According to DFT-r2SCAN, an α-LiNbWO₆(001) slab has a surface energy of 0.30 J/m2.